First-principles data

monoclinic BeMg3Te4 in Cm, -1.5% [010] uniaxial strain by r2SCAN (remark: without LO-TO splitting) -> ω_max(Γ) 427 1/cm